Computed values

Compound, Space group, Method, Remark, Result
W3TaN4, "Pm, monoclinic", PET-MAD-S 1.6 (machine-learned potential), without LO-TO splitting, highest Γ-point phonon frequency 756 cm-1
NaIBr2, C2/m, BLYP, -, V/N 42.1 Å^3/atom